First-principles data

the intermediate in the aqueous cleavage of the Si-H bond of SiH-H on an edge of a ten-atom cage cut from silicon and capped with H, as on a (100) face (a cluster model of silicon) by NH2O⁻ (3 further explicit waters, etchant at 1 mol/L, associative path; at this point: adduct) was studied in B3LYP-D4/C-PCM, where its Si–H distance to the leaving group equals 1.501 Å, its new-bond length d(Si–O) equals 1.889 Å and its entering group–reaction centre–leaving group bond angle equals 89 deg.
the second transition state in the aqueous cleavage of the Si-H bond of Si(OH)-H on an edge of a ten-atom cage cut from silicon and capped with H, as on a (100) face (a cluster model of silicon) by F⁻ with NH4⁺ (3 further explicit waters, etchant at 1 mol/L, its parts already together, associative path; at this point: Si-H breaks and H transfer) was studied in B3LYP-D4/C-PCM, where its Si–H distance to the leaving group equals 1.908 Å and its abs(ν_imag) equals 759 1/cm.
the second transition state in the aqueous oxidation of the Si-H bond of Si(SiH3)2F-H (a cluster model of silicon) by peracetic acid with HF (3 further explicit waters, etchant at 1 mol/L, its parts already together, multistep oxidation; at this point: H-O forms, Si-H breaks, O-O breaks and 2 H transfers) was studied in B3LYP-D4/C-PCM, where its Si–H distance to the leaving group equals 1.591 Å and its abs(ν_imag) equals 553 1/cm.
Within B3LYP-D4/C-PCM, the intermediate in the aqueous cleavage of the Si-H bond of SiH(SiH3)F-H (a cluster model of silicon) by F⁻ (3 further explicit waters, etchant at 1 mol/L, associative path; at this point: adduct) is found to have a Si–H distance to the leaving group of 1.485 Å.
Within ωB97X-D3(BJ), the gas-phase ligand exchange SiF4 + GeH4 → SiHF3 + GeH3F is found to have a Si-H bond length in the first product (bond formed by the reaction) of 1.46 Å, a MBO of the newly formed Si–H bond in product 1 of 0.97, a Hirshfeld charge of Si in the first product of 0.61 e, a r(Ge–F) for the bond formed in the second product of 1.75 Å, a Mayer's bond order for the new germanium-fluorine bond in the second-listed product of 0.92 and a charge on the germanium centre in the second product by Hirshfeld partitioning of 0.41 e.
the third transition state in the aqueous oxidation of the Si-H bond of SiH2(NH2)-H (a cluster model of hydrogen-rich nitride or polysilazane) by HO2⁻ (3 further explicit waters, etchant at 1 mol/L, multistep oxidation; at this point: Si-O forms) was studied in B3LYP-D4/C-PCM, where its Si–H distance to the leaving group equals 1.514 Å, its abs(ν_imag) equals 141 1/cm, its Si···O distance for the bond being formed equals 2.498 Å and its attack angle relative to the bond to the leaving group equals 174 deg.
the fourth transition state in the aqueous cleavage of the Si-H bond of SiF3-H by HF2⁻ with NH4⁺ (3 further explicit waters, etchant at 1 mol/L, its parts already together, associative path; at this point: Si-F forms and H transfer) was studied in B3LYP-D4/C-PCM, where its Si–H distance to the leaving group equals 1.476 Å, its abs(ν_imag) equals 89 1/cm, its Si···F distance for the bond being formed equals 2.375 Å and its attack angle relative to the bond to the leaving group equals 78 deg.
Within ωB97X-D3(BJ), the gas-phase proton-transfer reaction SiH2Cl2 + CH3SH → SiHCl2SCH3 + H2 is found to have a length of the first reactant's silicon–hydrogen bond undergoing reaction of 1.47 Å, a Si–H Mayer bond order in the first reactant (reacting bond) of 0.94, a Si Hirshfeld charge (first reactant) of 0.35 e, a reacting H-S bond distance in reactant 2 of 1.34 Å and a Mayer bond index for the H-S bond that reacts in the second reactant of 0.98.
Within B3LYP-D4/C-PCM, the first intermediate in the aqueous cleavage of the Si-H bond of Si(OH)3-H by water (helped by NH3) (3 further explicit waters, etchant at 1 mol/L, associative path; at this point: adduct) is found to have a Si–H distance to the leaving group of 1.543 Å.
the second transition state in the aqueous cleavage of the Si-H bond of Si(SiH3)3-H (a cluster model of silicon) by HF (4 further explicit waters, etchant at 1 mol/L, associative path; at this point: Si-H breaks and H transfer) was studied in B3LYP-D4/C-PCM, where its Si–H distance to the leaving group equals 1.866 Å and its abs(ν_imag) equals 792 1/cm.
Within ωB97X-D3(BJ), the gas-phase silyl-transfer TS leading from the reactants SiH2I2 and SiHCl3 to the products SiHI2SiCl3 and H2 (singlet pathway) is found to have a Si-H distance (shorter breaking bond) of 1.68 Å, a Si-H Mayer bond order (shorter breaking bond) of 0.43, a Si-H distance (longer breaking bond) of 1.96 Å, a Si-H Mayer bond order (longer breaking bond) of 0.18, a d(Si–Si) of the forming bond of 2.56 Å and a MBO(Si–Si) for the bond being formed of 0.65.
the first transition state in the aqueous cleavage of the Si-H bond of Si(SiH3)F2-H (a cluster model of silicon) by water (helped by NH3) (3 further explicit waters, etchant at 1 mol/L, associative path; at this point: Si-O forms and 2 H transfers) was studied in B3LYP-D4/C-PCM, where its Si–H distance to the leaving group equals 1.477 Å, its abs(ν_imag) equals 595 1/cm, its Si···O distance for the bond being formed equals 1.942 Å and its attack angle relative to the bond to the leaving group equals 84 deg.
Within B3LYP-D4/C-PCM, the first transition state in the aqueous oxidation of the Si-H bond of Si(OH)-H on an edge of a ten-atom cage cut from silicon and capped with H, as on a (100) face (a cluster model of silicon) by H2O2 with NH3 (3 further explicit waters, etchant at 1 mol/L, its parts already together, multistep oxidation; at this point: Si-O forms and H transfer) is found to have a Si–H distance to the leaving group of 1.470 Å, an abs(ν_imag) of 798 1/cm, a Si···O distance for the bond being formed of 2.448 Å and an attack angle relative to the bond to the leaving group of 73 deg.
Within B3LYP-D4/C-PCM, the intermediate in the aqueous cleavage of the Si-H bond of SiH-H on an edge of a ten-atom cage cut from silicon and capped with H, as on a (100) face (a cluster model of silicon) by water (helped by NH3) (3 further explicit waters, etchant at 1 mol/L, associative path; at this point: adduct) is found to have a Si–H distance to the leaving group of 1.492 Å, a new-bond length d(Si–O) of 1.833 Å and an entering group–reaction centre–leaving group bond angle of 94 deg.
Within B3LYP-D4/C-PCM, the first transition state in the aqueous cleavage of the Si-H bond of SiH3-H by OH⁻ with N(CH3)4⁺ (3 further explicit waters, etchant at 1 mol/L, its parts already together, associative path; at this point: Si-O forms) is found to have a Si–H distance to the leaving group of 1.481 Å, an abs(ν_imag) of 76 1/cm, a Si···O distance for the bond being formed of 2.527 Å and an attack angle relative to the bond to the leaving group of 78 deg.
the second intermediate in the aqueous cleavage of the Si-H bond of Si(OSiH3)(SiH3)2-H (a cluster model of silicon's native oxide) by water (helped by H3PO4) (3 further explicit waters, etchant at 1 mol/L, associative path; at this point: adduct) was studied in B3LYP-D4/C-PCM, where its Si–H distance to the leaving group equals 1.566 Å.